TaNiGa [P-62m], +1% biaxial strain parallel to (0001) by r2SCAN meta-GGA => density of states within about 0.2 eV of the Fermi level 0.447 states/eV per atom, energy relative to the unstrained cell 1.999 meV/atom, mean in-plane stress, positive in tension 2.206 GPa
Co₄PtAl₅ [P4/mmm] by DFT (PBEsol) => density of states within about 0.2 eV of the Fermi level 0.355 states/eV per atom
Hf3Al5 [Pmmm] by OFR2 => density of states within about 0.2 eV of the Fermi level 0.474 states/eV per atom
SrPd₂SnP [I4mm], -1.2% biaxial strain parallel to (001) by DFT-LDA => density of states within about 0.2 eV of the Fermi level 0.477 states/eV per atom